DFT results

According to HSE06, AuGaS<sub>2</sub> (I-42d, No. 122) has a m<sub>e</sub>* of 0.12 m_0.
According to HSE06, GaAl<sub>4</sub>BP<sub>6</sub> (Cm, No. 8) (+1% axial strain in the [010] direction) has a m<sub>e</sub>* of 0.37 m_0.
At the r²SCAN level, Cu2SrCaMg2Si2N6 (C2) shows a m<sub>e</sub>* of 0.44 m_0.
At the PBEsol level, Ca3Ga3Sn2VO14 (P321) (remark: doubtful) shows a m<sub>e</sub>* of 1.48 m_0.
According to r²SCAN, LaTaO<sub>4</sub> (I4<sub>1</sub>/a, No. 88) (at 10 GPa) has a m<sub>e</sub>* of 1.87 m_0.
At the PBEsol level, zinc-blende CdS (F-43m, No. 216) (+1% axial strain in the [110] direction) shows a m<sub>e</sub>* of 0.11 m_0. In the lab, unstrained CdS (wurtzite, P63mc) shows an electron mass of 0.21 m_e (300 K).
According to PBEsol, NaSrRhF6 (P312) (remark: doubtful) has a m<sub>e</sub>* of 4.38 m_0.
According to PBEsol, PbBe3S3Se (Pmm2) (remark: doubtful) has a m<sub>e</sub>* of 0.58 m_0.
According to BEEF-vdW, HgI (I4/mmm, No. 139) (at 2 GPa) has a m<sub>e</sub>* of 0.18 m_0.
According to HSE06, YSb2O4Cl (P4/mmm) has a m<sub>e</sub>* of 0.28 m_0.
According to rev-vdW-DF2, MgAt<sub>2</sub> (P-3m1, No. 164) has a m<sub>e</sub>* of 0.14 m_0.
At the r²SCAN+rVV10 level, Sn<sub>8</sub>TeS<sub>7</sub> (Cm, No. 8) shows a m<sub>e</sub>* of 0.31 m_0.
According to PBEsol, CaAlBSnO<sub>6</sub> (R3, No. 146) has a m<sub>e</sub>* of 0.51 m_0.
According to PBEsol, Li<sub>2</sub>BaPH (Cmcm, No. 63) has a m<sub>e</sub>* of 0.40 m_0.
According to revTPSS, PbHgSe<sub>2</sub> (P3m1, No. 156) has a m<sub>e</sub>* of 0.14 m_0.
At the r²SCAN level, BaSrIn<sub>4</sub>O<sub>8</sub> (P-31m, No. 162) shows a m<sub>e</sub>* of 0.30 m_0.
According to GLLB-SC, Cu<sub>4</sub>I<sub>3</sub>Cl (P-43m, No. 215) ((001) in-plane biaxial strain of -1.5%) has a m<sub>e</sub>* of 0.21 m_0.
According to rVV10, C<sub>7</sub>H<sub>7</sub>ClO<sub>4</sub> (P-1, No. 2) ((010) in-plane biaxial strain of +3%) (remark: doubtful) has a m<sub>e</sub>* of 6.16 m_0.
According to r²SCAN, scheelite-type CaMoO4 (I41/a) (+1.6% biaxial strain in the (100) plane, other dimensions held) has a m<sub>e</sub>* of 2.60 m_0.
According to PBEsol, SrZrF<sub>6</sub> (Fm-3m, No. 225) (in the SrTiF<sub>6</sub> lattice) (remark: doubtful) has a m<sub>e</sub>* of 2.59 m_0.
At the LDA level, YCuTe2 (C2/m) shows a m<sub>e</sub>* of 0.47 m_0.
According to LMBJ, 1T-PtS2 (P-3m1) (+2% biaxial strain in the (10-10) plane) has a m<sub>e</sub>* of 0.41 m_0.
According to rev-vdW-DF2, C<sub>3</sub>ClN (P2<sub>1</sub>/m, No. 11) (at 3 GPa) has a m<sub>e</sub>* of 0.90 m_0.
At the r²SCAN level, AgIn<sub>2</sub>PSe<sub>2</sub> (I-4m2, No. 119) shows a m<sub>e</sub>* of 0.05 m_0.
According to PBEsol, Al<sub>4</sub>CO<sub>4</sub> (Cmc2<sub>1</sub>, No. 36) (+1% axial strain in the [001] direction) has a m<sub>e</sub>* of 0.38 m_0.
At the r²SCAN+D3(BJ) level, C<sub>10</sub>Cl<sub>4</sub>N<sub>4</sub>S<sub>4</sub> (P2<sub>1</sub>/c, No. 14) (remark: doubtful) shows a m<sub>e</sub>* of 4.46 m_0.
According to r²SCAN+D3(BJ), C<sub>12</sub>H<sub>10</sub>Cl<sub>2</sub>ZnN<sub>2</sub>O<sub>4</sub> (P-1, No. 2) (-1.5% axial strain in the [100] direction) has a m<sub>e</sub>* of 2.39 m_0.
At the LDA level, CH3Cl (P21/c) (at 2 GPa) shows a m<sub>e</sub>* of 1.49 m_0.
At the PBEsol level, SnSi<sub>4</sub>O<sub>9</sub> (C2, No. 5) (at 1.5 GPa) (remark: doubtful) shows a m<sub>e</sub>* of 1.52 m_0.
At the HSE06+D3 level, XeF<sub>2</sub> (I4/mmm, No. 139) shows a m<sub>e</sub>* of 1.39 m_0.
At the HLE17 level, GaAl<sub>4</sub>PAs<sub>4</sub> (R3m, No. 160) shows a m<sub>e</sub>* of 0.13 m_0.
At the PBEsol level, LiLaSe2 (No. 166) shows a m<sub>e</sub>* of 0.45 m_0.